Calculated properties

We ran optB88-vdW//rev-vdW-DF2 on an adsorbed layer of OH on Si-terminated NbSi2(10-12) (cell cross-section 1.53 nm^2) (remark: not checked against measurements; lies above a mixture of thinner and denser layers in rev-vdW-DF2) and found that its average formation energy per adsorbed species at 5.9 per square nanometre, relative to H2O and H2 in the gas phase is -1.15 eV.

We ran optB88-vdW//rev-vdW-DF2 on CH2CHCH2 on NiSi(111) with mixed Ni/Si termination (cell cross-section 1.16 nm^2) (remark: not checked against measurements) and found that its average formation energy per adsorbed species at 0.9 per square nanometre, relative to CH4 and H2 in the gas phase is 1.16 eV, its average formation energy per adsorbed species at 1.7 per square nanometre, relative to CH4 and H2 in the gas phase is 1.20 eV, its average formation energy per adsorbed species at 2.6 per square nanometre, relative to CH4 and H2 in the gas phase is 1.23 eV, its average formation energy per adsorbed species at 3.5 per square nanometre, relative to CH4 and H2 in the gas phase is 1.78 eV and its average formation energy per adsorbed species at 5.2 per square nanometre, relative to CH4 and H2 in the gas phase is 2.35 eV.

We ran optB88-vdW//rev-vdW-DF2 on CH3C on CoSi(100) with mixed Co/Si termination (cell cross-section 1.17 nm^2) (remark: not checked against measurements) and found that its average formation energy per adsorbed species at 7.7 per square nanometre, relative to CH4 and H2 in the gas phase is 2.29 eV.

We ran optB88-vdW//rev-vdW-DF2 on an adsorbed layer of CHC on Si-terminated Mo3Si(110) (cell cross-section 1.35 nm^2) (remark: not checked against measurements) and found that its average formation energy per adsorbed species at 0.7 per square nanometre, relative to CH4 and H2 in the gas phase is 2.86 eV, its average formation energy per adsorbed species at 3.0 per square nanometre, relative to CH4 and H2 in the gas phase is 2.87 eV, its average formation energy per adsorbed species at 4.4 per square nanometre, relative to CH4 and H2 in the gas phase is 2.89 eV and its average formation energy per adsorbed species at 5.9 per square nanometre, relative to CH4 and H2 in the gas phase is 2.90 eV.

We ran r²SCAN+rVV10//rev-vdW-DF2 on atomic Br adlayer on Al/Sc-terminated Al3Sc(111) (cell cross-section 1.16 nm^2) (remark: not checked against measurements) and found that its adsorbate formation energy averaged over the layer, 0.9 nm⁻², with the chemical potential set by Br2(g) is -2.46 eV, its adsorbate formation energy averaged over the layer, 1.7 nm⁻², with the chemical potential set by Br2(g) is -2.48 eV, its adsorbate formation energy averaged over the layer, 3.4 nm⁻², with the chemical potential set by Br2(g) is -2.42 eV, its adsorbate formation energy averaged over the layer, 4.3 nm⁻², with the chemical potential set by Br2(g) is -2.38 eV, its adsorbate formation energy averaged over the layer, 5.2 nm⁻², with the chemical potential set by Br2(g) is -2.36 eV and its adsorbate formation energy averaged over the layer, 6.0 nm⁻², with the chemical potential set by Br2(g) is -2.31 eV.

When an adsorbed layer of CN on Si-terminated TaSi2(10-12) (cell cross-section 1.53 nm^2) is calculated with r²SCAN+rVV10//rev-vdW-DF2 (remark: not checked against measurements; the surface itself rearranges; may be far too high, as forms that rebuild the surface were set aside), the mean energy of formation per adspecies at a surface density of 11.8 nm⁻², relative to CH4(g), NH3(g) and H2(g) is 2.84 eV.

When the C49-TiSi2(021) slab (bulk axes a < c < b) with a layer of I adatoms on its Si-terminated surface (cell cross-section 1.36 nm^2) is calculated with optB88-vdW//rev-vdW-DF2 (remark: not checked against measurements), the adsorbate formation energy averaged over the layer, 0.7 nm⁻², with the chemical potential set by I2(g) is -1.67 eV, the adsorbate formation energy averaged over the layer, 1.5 nm⁻², with the chemical potential set by I2(g) is -1.66 eV, the adsorbate formation energy averaged over the layer, 2.2 nm⁻², with the chemical potential set by I2(g) is -1.63 eV, the adsorbate formation energy averaged over the layer, 2.9 nm⁻², with the chemical potential set by I2(g) is -1.56 eV, the adsorbate formation energy averaged over the layer, 3.7 nm⁻², with the chemical potential set by I2(g) is -1.53 eV and the adsorbate formation energy averaged over the layer, 5.9 nm⁻², with the chemical potential set by I2(g) is -1.46 eV.

When BH adsorbed on Ni(111) (cell cross-section 0.85 nm^2) is calculated with RPBE//rev-vdW-DF2 (remark: not checked against measurements), the average formation energy per adsorbed species at 1.2 per square nanometre, relative to BH3 and H2 in the gas phase is -1.13 eV, the average formation energy per adsorbed species at 4.7 per square nanometre, relative to BH3 and H2 in the gas phase is -1.17 eV, the average formation energy per adsorbed species at 7.1 per square nanometre, relative to BH3 and H2 in the gas phase is -1.17 eV, the average formation energy per adsorbed species at 9.4 per square nanometre, relative to BH3 and H2 in the gas phase is -1.18 eV, the average formation energy per adsorbed species at 11.8 per square nanometre, relative to BH3 and H2 in the gas phase is -1.14 eV and the average formation energy per adsorbed species at 14.2 per square nanometre, relative to BH3 and H2 in the gas phase is -1.06 eV.

When an adlayer of atomic Cl on Ru/Si-terminated CsCl-type RuSi(110) (0.97 nm² cell) is calculated with r²SCAN+rVV10//rev-vdW-DF2 (remark: not checked against measurements), the adsorbate formation energy averaged over the layer, 1.0 nm⁻², with the chemical potential set by Cl2(g) is -1.76 eV, the adsorbate formation energy averaged over the layer, 3.1 nm⁻², with the chemical potential set by Cl2(g) is -1.83 eV, the adsorbate formation energy averaged over the layer, 4.1 nm⁻², with the chemical potential set by Cl2(g) is -1.87 eV, the adsorbate formation energy averaged over the layer, 5.1 nm⁻², with the chemical potential set by Cl2(g) is -1.82 eV, the adsorbate formation energy averaged over the layer, 6.2 nm⁻², with the chemical potential set by Cl2(g) is -1.79 eV and the adsorbate formation energy averaged over the layer, 7.2 nm⁻², with the chemical potential set by Cl2(g) is -1.74 eV.

We ran RPBE//rev-vdW-DF2 on an adsorbed layer of CHC on Al-terminated Al3Ti(110) (cell cross-section 1.4 nm^2) (remark: not checked against measurements) and found that its average formation energy per adsorbed species at 0.7 per square nanometre, relative to CH4 and H2 in the gas phase is 3.69 eV.

We ran optB88-vdW//rev-vdW-DF2 on CH adsorbed on Ir(211) (cell cross-section 1.09 nm^2) and found that its average formation energy per adsorbed species at 12.8 per square nanometre, relative to CH4 and H2 in the gas phase is 1.09 eV, its average formation energy per adsorbed species at 14.6 per square nanometre, relative to CH4 and H2 in the gas phase is 1.31 eV and its average formation energy per adsorbed species at 16.4 per square nanometre, relative to CH4 and H2 in the gas phase is 1.46 eV.

We ran optB88-vdW//rev-vdW-DF2 on atomic H adlayer on Al/Ru-terminated RuAl(110) (cell cross-section 1.01 nm^2) (remark: not checked against measurements) and found that its adsorbate formation energy averaged over the layer, 1.0 nm⁻², with the chemical potential set by H2(g) is -0.60 eV, its adsorbate formation energy averaged over the layer, 3.9 nm⁻², with the chemical potential set by H2(g) is -0.64 eV, its adsorbate formation energy averaged over the layer, 7.9 nm⁻², with the chemical potential set by H2(g) is -0.66 eV, its adsorbate formation energy averaged over the layer, 9.9 nm⁻², with the chemical potential set by H2(g) is -0.59 eV, its adsorbate formation energy averaged over the layer, 11.8 nm⁻², with the chemical potential set by H2(g) is -0.54 eV and its adsorbate formation energy averaged over the layer, 13.8 nm⁻², with the chemical potential set by H2(g) is -0.51 eV.

We ran optB88-vdW//rev-vdW-DF2 on an adlayer of SiCl on Si-terminated tetragonal MoSi2(112) (1.24 nm² cell) (remark: not checked against measurements; the surface itself rearranges; may be far too high, as forms that rebuild the surface were set aside) and found that its mean energy of formation per adspecies at a surface density of 4.8 nm⁻², relative to SiH4(g), HCl(g) and H2(g) is -1.20 eV and its mean energy of formation per adspecies at a surface density of 6.5 nm⁻², relative to SiH4(g), HCl(g) and H2(g) is -1.17 eV.

We ran r²SCAN+rVV10//rev-vdW-DF2 on Al-covered Ru(10-11) surface (atomic Al adlayer) (cell cross-section 0.93 nm^2) (remark: not checked against measurements) and found that its mean formation energy per adsorbate at 1.1 per nm², against Al(s) is -1.55 eV, its mean formation energy per adsorbate at 4.3 per nm², against Al(s) is -1.58 eV, its mean formation energy per adsorbate at 7.6 per nm², against Al(s) is -1.57 eV, its mean formation energy per adsorbate at 9.7 per nm², against Al(s) is -1.45 eV, its mean formation energy per adsorbate at 11.9 per nm², against Al(s) is -1.39 eV and its mean formation energy per adsorbate at 15.1 per nm², against Al(s) is -1.31 eV.

We ran optB88-vdW//rev-vdW-DF2 on atomic N adlayer on Al/Ni-terminated NiAl(110) (cell cross-section 0.94 nm^2) (remark: not checked against measurements; the surface itself rearranges; at best metastable in rev-vdW-DF2; may be far too high, as forms that rebuild the surface were set aside) and found that its adsorbate formation energy averaged over the layer, 14.9 nm⁻², with the chemical potential set by N2(g) is -0.04 eV.

We ran optB88-vdW//rev-vdW-DF2 on acac-covered Rh(111) (1.57 nm² cell, acac: acetylacetonate) (remark: not checked against measurements; lies above a mixture of thinner and denser layers in rev-vdW-DF2) and found that its mean energy of formation per adspecies at a surface density of 3.8 nm⁻², relative to CH4(g), H2O(g) and H2(g) is 4.62 eV.

When an adlayer of SiCl on Si-terminated NiSi2(111) (1.15 nm² cell) is calculated with optB88-vdW//rev-vdW-DF2 (remark: not checked against measurements; lies above a mixture of thinner and denser layers in rev-vdW-DF2), the mean energy of formation per adspecies at a surface density of 1.7 nm⁻², relative to SiH4(g), HCl(g) and H2(g) is -1.10 eV, the mean energy of formation per adspecies at a surface density of 6.1 nm⁻², relative to SiH4(g), HCl(g) and H2(g) is -1.09 eV and the mean energy of formation per adspecies at a surface density of 9.5 nm⁻², relative to SiH4(g), HCl(g) and H2(g) is -0.90 eV.

We ran RPBE//rev-vdW-DF2 on Si-terminated HfSi(210) (unit cell with b < c < a) with an adsorbed layer of CH (cell cross-section 1.07 nm^2) (remark: not checked against measurements) and found that its average formation energy per adsorbed species at 0.9 per square nanometre, relative to CH4 and H2 in the gas phase is 1.46 eV, its average formation energy per adsorbed species at 3.7 per square nanometre, relative to CH4 and H2 in the gas phase is 1.51 eV, its average formation energy per adsorbed species at 5.6 per square nanometre, relative to CH4 and H2 in the gas phase is 1.64 eV, its average formation energy per adsorbed species at 7.5 per square nanometre, relative to CH4 and H2 in the gas phase is 1.71 eV, its average formation energy per adsorbed species at 8.4 per square nanometre, relative to CH4 and H2 in the gas phase is 1.81 eV and its average formation energy per adsorbed species at 9.4 per square nanometre, relative to CH4 and H2 in the gas phase is 1.91 eV.

When a layer of atomic iodine adsorbed on silicon-terminated TiSi(210) (cell axes ordered b < c < a) (cell cross-section 0.97 nm^2) is calculated with RPBE//rev-vdW-DF2 (remark: not checked against measurements; lies above a mixture of thinner and denser layers in rev-vdW-DF2), the adsorbate formation energy averaged over the layer, 2.1 nm⁻², with the chemical potential set by I2(g) is -1.09 eV.

When Mo adatoms on Mo(111) (cell cross-section 1.2 nm^2) is calculated with optB88-vdW//rev-vdW-DF2 (remark: not checked against measurements; a forced packing, past saturation), the mean formation energy per adsorbate at 18.3 per nm², against Mo(s) is 0.25 eV.

We ran RPBE//rev-vdW-DF2 on O-adsorbed RhSi(011) (MnP-type, Si-terminated, axes b < a < c) (cell cross-section 1.58 nm^2) (remark: not checked against measurements; the surface itself rearranges; may be far too high, as forms that rebuild the surface were set aside) and found that its adsorbate formation energy averaged over the layer, 8.8 nm⁻², with the chemical potential set by O2(g) is -2.20 eV, its adsorbate formation energy averaged over the layer, 10.1 nm⁻², with the chemical potential set by O2(g) is -2.14 eV and its adsorbate formation energy averaged over the layer, 13.9 nm⁻², with the chemical potential set by O2(g) is -2.03 eV.

We ran RPBE//rev-vdW-DF2 on an adlayer of Cp on Sc/Si-terminated ScSi(010) (axes c < a < b) (cell cross-section 1.6 nm^2) (remark: not checked against measurements; a forced packing, past saturation; lies above a mixture of thinner and denser layers in rev-vdW-DF2) and found that its average formation energy per adsorbed species at 5.0 per square nanometre, relative to CH4 and H2 in the gas phase is 6.77 eV.

We ran r²SCAN+rVV10//rev-vdW-DF2 on Si-covered Pt(111) surface (atomic Si adlayer) (cell cross-section 1.29 nm^2) and found that its average formation energy per adsorbed species at 0.8 per square nanometre, relative to SiH4 and H2 in the gas phase is -1.94 eV, its average formation energy per adsorbed species at 2.3 per square nanometre, relative to SiH4 and H2 in the gas phase is -1.87 eV, its average formation energy per adsorbed species at 4.7 per square nanometre, relative to SiH4 and H2 in the gas phase is -1.76 eV, its average formation energy per adsorbed species at 5.4 per square nanometre, relative to SiH4 and H2 in the gas phase is -1.67 eV, its average formation energy per adsorbed species at 9.3 per square nanometre, relative to SiH4 and H2 in the gas phase is -1.22 eV and its average formation energy per adsorbed species at 15.5 per square nanometre, relative to SiH4 and H2 in the gas phase is -0.85 eV.

We ran r²SCAN+rVV10//rev-vdW-DF2 on Cl/δ-Ni2Si(100), Ni-terminated, axes b < a < c (cell cross-section 1.05 nm^2) (remark: not checked against measurements) and found that its adsorbate formation energy averaged over the layer, 1.0 nm⁻², with the chemical potential set by Cl2(g) is -2.38 eV, its adsorbate formation energy averaged over the layer, 1.9 nm⁻², with the chemical potential set by Cl2(g) is -2.35 eV, its adsorbate formation energy averaged over the layer, 3.8 nm⁻², with the chemical potential set by Cl2(g) is -2.21 eV, its adsorbate formation energy averaged over the layer, 5.7 nm⁻², with the chemical potential set by Cl2(g) is -2.16 eV, its adsorbate formation energy averaged over the layer, 7.6 nm⁻², with the chemical potential set by Cl2(g) is -2.15 eV and its adsorbate formation energy averaged over the layer, 8.6 nm⁻², with the chemical potential set by Cl2(g) is -1.98 eV.

When Al(CH3) on CoAl(110) with mixed Al/Co termination (cell cross-section 0.91 nm^2) is calculated with rev-vdW-DF2 (remark: not checked against measurements; a forced packing, past saturation), the average formation energy per adsorbate at a coverage of 9.9 nm⁻², relative to bulk Al and gas-phase CH4 and H2 is -0.39 eV.

We ran rev-vdW-DF2 on an adlayer of atomic Cl on Si-terminated PtSi(011) (axes b < a < c) (1.58 nm² cell) (remark: not checked against measurements) and found that its adsorbate formation energy averaged over the layer, 7.6 nm⁻², with the chemical potential set by Cl2(g) is -1.97 eV.

We ran r²SCAN+rVV10//rev-vdW-DF2 on CH3O on TiN(100) with mixed N/Ti termination (cell cross-section 1.07 nm^2) (remark: not checked against measurements) and found that its mean energy of formation per adspecies at a surface density of 0.9 nm⁻², relative to CH4(g), H2O(g) and H2(g) is -0.11 eV, its mean energy of formation per adspecies at a surface density of 1.9 nm⁻², relative to CH4(g), H2O(g) and H2(g) is -0.14 eV, its mean energy of formation per adspecies at a surface density of 3.7 nm⁻², relative to CH4(g), H2O(g) and H2(g) is -0.17 eV, its mean energy of formation per adspecies at a surface density of 5.6 nm⁻², relative to CH4(g), H2O(g) and H2(g) is -0.17 eV, its mean energy of formation per adspecies at a surface density of 6.5 nm⁻², relative to CH4(g), H2O(g) and H2(g) is -0.17 eV and its mean energy of formation per adspecies at a surface density of 8.4 nm⁻², relative to CH4(g), H2O(g) and H2(g) is -0.11 eV.

We ran rev-vdW-DF2 on atomic O adlayer on Co/Si-terminated CoSi2(110) (cell cross-section 1.21 nm^2) (remark: not checked against measurements; the surface itself rearranges; lies above a mixture of thinner and denser layers in rev-vdW-DF2) and found that its adsorbate formation energy averaged over the layer, 7.4 nm⁻², with the chemical potential set by O2(g) is -3.62 eV and its adsorbate formation energy averaged over the layer, 12.4 nm⁻², with the chemical potential set by O2(g) is -3.47 eV.

We ran optB88-vdW//rev-vdW-DF2 on a layer of adsorbed NH on the Si-terminated IrSi(011) slab (axes labelled so that b < a < c) (cell cross-section 1.57 nm^2) (remark: not checked against measurements; the surface itself rearranges; at best metastable in rev-vdW-DF2; the thin slab's top layer has slid) and found that its average formation energy per adsorbed species at 17.8 per square nanometre, relative to NH3 and H2 in the gas phase is 0.72 eV.

We ran rev-vdW-DF2 on CH on Ti5Si3(0001) with mixed Si/Ti termination (cell cross-section 1.44 nm^2) (remark: not checked against measurements; the surface itself rearranges; the program warned about an electronic state) and found that its average formation energy per adsorbed species at 9.7 per square nanometre, relative to CH4 and H2 in the gas phase is 1.21 eV.

We ran r²SCAN+rVV10//rev-vdW-DF2 on an adlayer of atomic I on Al-terminated γ-TiAl(110) (1.37 nm² cell) (remark: not checked against measurements; the surface itself rearranges; at best metastable in rev-vdW-DF2; lies above a mixture of thinner and denser layers in rev-vdW-DF2; the slab's lower magnetic state isn't used) and found that its adsorbate formation energy averaged over the layer, 5.8 nm⁻², with the chemical potential set by I2(g) is -1.54 eV.

We ran optB88-vdW//rev-vdW-DF2 on an adlayer of atomic N on N-terminated ε-TaN(10-11) (cell cross-section 1.12 nm^2) (remark: not checked against measurements; the surface itself rearranges; lies above a mixture of thinner and denser layers in rev-vdW-DF2) and found that its adsorbate formation energy averaged over the layer, 8.0 nm⁻², with the chemical potential set by N2(g) is -0.24 eV and its adsorbate formation energy averaged over the layer, 8.9 nm⁻², with the chemical potential set by N2(g) is -0.12 eV.